With rev-vdW-DF2, we obtain for a 5-layer stack of WSe2 in AbA BcB CaC AbA BaB stacking (registry given bottom first, anions in caps) (remark: not checked against measurements) a lattice parameter fixed to that of the isolated monolayer of 3.299 angstrom, a per-interface interlayer cohesive energy of 22.64 meV/Å², a change in electrostatic potential from the bottom vacuum to the top vacuum of -160.0 mV and a 2D polarization P_z (+z upward, normal to the layers) of -1.417 pC/m.
Calculations on a 3-layer stack of MoS2 in AbA BcB AbA stacking (sites lettered from the bottom, anions in capitals) with optB86b-vdW (remark: not checked against measurements) yield a lattice parameter fixed to that of the isolated monolayer of 3.161 angstrom, a per-interface interlayer cohesive energy of 25.18 meV/Å², a change in electrostatic potential from the bottom vacuum to the top vacuum of 0.0 mV and a 2D polarization P_z (+z upward, normal to the layers) of 0.000 pC/m.
With DFT-LDA, we obtain for a 5-layer stack of WS2 in AbA CaC AbA BcB CaC stacking (registry given bottom first, anions in caps) (remark: not checked against measurements) a lattice parameter fixed to that of the isolated monolayer of 3.131 angstrom, a change in electrostatic potential from the bottom vacuum to the top vacuum of -157.0 mV and a 2D polarization P_z (+z upward, normal to the layers) of -1.390 pC/m.
With r2SCAN+rVV10, we obtain for a 5-layer stack of BN in Ab Bc Ab Ba Ab stacking (registry given bottom first, anions in caps) a lattice parameter fixed to that of the isolated monolayer of 2.498 angstrom.
With DFT-LDA, we obtain for AbA/CaC/AbA/BaB-stacked 4-layer MoSe2 (registry given bottom first, anions in caps) (remark: not checked against measurements) a lattice parameter fixed to that of the isolated monolayer of 3.244 angstrom, a change in electrostatic potential from the bottom vacuum to the top vacuum of 0.5 mV and a 2D polarization P_z (+z upward, normal to the layers) of 0.004 pC/m.
Calculations on a pair of identically oriented H-MoTe2 monolayers gliding over each other from AbA BcB to AbA CaC stacking (out-of-plane pressure of 0.5 GPa, stacking labeled bottom to top, anions in uppercase) with rev-vdW-DF2 (remark: not checked against measurements) yield a lattice parameter fixed to that of the isolated monolayer of 3.523 angstrom, a change in the electrostatic potential step (top vacuum minus bottom vacuum) of 131.9 mV, a reversible 2D polarisation P_⊥ (half the absolute change in perpendicular dipole moment per unit area) of 0.584 pC/m, a monolayer C11^2D of 88.5 N/m and a monolayer C12^2D of 19.6 N/m.